{"formula": "SiO2 layer on Si(001)", "case": "Si dangling bond (backed by three Si, a centre of the Pb family) near the interface, 0.9 Å into the Si from interface 1, total charge 0, reaction: Si-F + H2O → Si-OH + HF", "xc": "hybrid DFT (HSE06)", "remark": "one path at one site in one model; the reactants have a lower arrangement; not checked against measurements", "energy of the initial state relative to the neutral passivated site alone and H2O in the gas [eV]": 0.48}
{"formula": "silicon dangling bond with two N neighbors and one O neighbor, near the interface between Si(001) and Si4O5N2", "case": "1.9 Å into the amorphous Si4O5N2 from interface 1, total charge 0, reaction: Si-Cl + H2O → Si-OH + HCl", "xc": "hybrid DFT (HSE06)", "remark": "one path at one site in one model; not checked against measurements", "energy of the initial state relative to the neutral passivated site alone and H2O in the gas [eV]": -0.16, "energy of the final state relative to the neutral passivated site alone and H2O in the gas [eV]": -0.49}
{"formula": "As dangling bond (back-bonded to two Ga) near the Al2O3/As-terminated GaAs(001) interface", "case": "0.7 Å into the GaAs from interface 1, the upper As-terminated (001) face of GaAs against Al2O3, total charge 0, reaction: among the atoms of As-H + H2O, a step that breaks As-H and O-H and forms As-As, Al-O and H-H", "xc": "DFT (r2SCAN)", "remark": "one path at one site in one model; not checked against measurements", "energy of the initial state relative to the neutral passivated site alone and H2O in the gas [eV]": -0.45, "energy of the final state relative to the neutral passivated site alone and H2O in the gas [eV]": -1.11}
{"formula": "Ge3≡Ge• dangling bond near the GeO2/Ge(001) interface", "case": "0.9 Å into the Ge from interface 1, total charge 0, reaction: Ge-F + H2O → Ge-OH + HF", "xc": "hybrid DFT (HSE06)", "remark": "one path at one site in one model; an end point may not be fully relaxed; not checked against measurements", "energy of the initial state relative to the neutral passivated site alone and H2O in the gas [eV]": -0.08, "energy of the final state relative to the neutral passivated site alone and H2O in the gas [eV]": 0.02}
{"formula": "Ga dangling bond back-bonded to three N atoms near the HfO2/GaN(0001) interface", "case": "0.7 Å into the GaN from interface 1, the Ga face, (0001), of GaN against HfO2, total charge 0, reaction: Ga-H + H2O → Ga-OH + H2", "xc": "RPBE", "remark": "one path at one site in one model; not checked against measurements", "energy of the initial state relative to the neutral passivated site alone and H2O in the gas [eV]": 0.71, "energy of the transition state relative to the neutral passivated site alone and H2O in the gas [eV]": 1.84, "energy of the final state relative to the neutral passivated site alone and H2O in the gas [eV]": 0.74}